Computed values

The neutral Rb vacancy (V<sub>Rb</sub>) in Rb<sub>2</sub>Li<sub>2</sub>ZrTe<sub>4</sub> in C2, No. 5 (36-atom cell, from the pure elements) was studied in HSE06 (remark: doubtful: it includes the strain energy of another functional's geometry), where its ΔE<sub>f</sub> equals 3.27 eV.
Measurements on undoped ZnS (zinc blende, F-43m) find a band gap of 3.68 eV (direct, bulk). A Ge-on-S substitution (Ge<sub>S</sub>) (site 4 of 5) in ZnS in Cm, No. 8 (1 in 20) was studied in PBEsol (remark: doubtful), where its calculated width of the largest electronic gap close to E<sub>F</sub> equals 0.736 eV.
The (101) surface of Ti2Ge in I4/mcm (3.9 Å film) was studied in r2SCAN, where its surface energy γ equals 1.91 J/m2.
Within BEEF-vdW, the (010) surface of orthorhombic CoSe2 in Pnnm (11.4 Å film) is found to have a near-Fermi-level density of states (DOS, window half-width ≈ 0.2 eV) of 0.505 states/eV per atom.
The (0001) surface of Cu5Al2 in R-3m (14.3 Å film) was studied in r2SCAN+rVV10 (remark: doubtful: it includes the strain energy of another functional's geometry), where its surface energy γ equals 1.89 J/m2.
GaAl<sub>4</sub>N<sub>5</sub>(100) surface in I-4, No. 82 (10.4 Å film) was studied in PBEsol, where its EA equals 5.10 eV.
Ti<sub>3</sub>AgS<sub>6</sub>(11-20) surface in R-3, No. 148 (5.8 Å film) was studied in r2SCAN, where its near-Fermi-level density of states (DOS, window half-width ≈ 0.2 eV) equals 0.843 states/eV per atom.
Within r2SCAN, a Hf-on-La substitution (Hf<sub>La</sub>) (site 1 of 2) in La<sub>6</sub>PtSe<sub>5</sub> in C2/m, No. 12 (1 in 18) is found to have a lattice parameter a of 7.476 Å, a b-axis length of 12.86 Å, a cell parameter along the c axis of 7.466 Å, a ⟨d⟩ from the doped site to its 6 NNs of 2.857 Å and a per-atom volume change ΔV/V<sub>0</sub> of -1.661 %.